First-principles data

Compound  Symmetry  Theory  Formation energy [eV per atom]
PdGeTe  P2$_{1}$3, cubic  r2SCAN+rVV10  -0.30
Cs$_{8}$Rb$_{3}$O$_{4}$  P$\bar{3}$m1, trigonal  r2SCAN+rVV10  -0.91
CdZnSiTe$_{4}$  I$\bar{4}$, tetragonal  r²SCAN  -0.36
Sm$_{2}$BeO$_{4}$  Pna2$_{1}$, orthorhombic  PBEsol  -3.26
BaCuVO$_{4}$  P2$_{1}$, monoclinic  r2SCAN+U  -2.39
GeBrCl  R3m  r²SCAN  -0.68
LaZnSiH  P4/nmm, tetragonal  HSE06  -0.65
rhombohedral lead niobate  R3m, rhombohedral  r2SCANh  -2.61
HfGeCl$_{6}$  R3, rhombohedral  r²SCAN  -1.66
CuNi$_{4}$O$_{5}$  P$\bar{1}$, triclinic  r2SCAN+U+rVV10  -1.12
V2GeC  P63/mmc  r²SCAN  -0.54
LaY(BH$_{4}$)$_{6}$  Fm$\bar{3}$, cubic  r²SCAN  -0.34
Mo$_{3}$N$_{4}$  P6$_{3}$/m, hexagonal  r²SCAN  -0.41
ZnInAl2As3Se  Pmm2  HSE06  -0.58
LiAl$_{5}$S$_{8}$  F$\bar{4}$3m, cubic  r²SCAN  -1.30
Pb2Lu2O5  P-4m2  r²SCAN  -2.52
Pd$_{4}$Ag$_{3}$Cd  I4/mmm, tetragonal  PBEsol  -0.15
LiNb$_{2}$Zn  P4/nmm, tetragonal  PBEsol  0.01
Mg$_{2}$HfB$_{6}$  P6/mmm, hexagonal  r²SCAN  -0.47
tristrontium tungstate  C2/c, monoclinic  r2SCAN+U  -2.98
niobium monoarsenide  I4$_{1}$md, tetragonal  r²SCAN  -0.79
ThNi2P2  I4/mmm  r²SCAN  -1.04
BiCuSn$_{3}$Se$_{5}$  P3m1, trigonal  r²SCAN  -0.36
SrGe$_{8}$  P$\bar{3}$m1, trigonal  HSE06  -0.14